{"formula": "MgO", "sg": "Fm-3m", "case": "Au on Mg's site, charge 0, spin 1/2, about D4h symmetry, nucleus: Mg with 6 O at 2.09 to 2.12 Å, 2.99 Å from the atom with the most spin, mean of 4 alike", "xc": "r2SCAN on HSE06 geometries", "quadrupole coupling eQVzz/h of ²⁵Mg [MHz]": 1.44, "net spin on the atom (in its Voronoi cell) [electrons]": -0.003}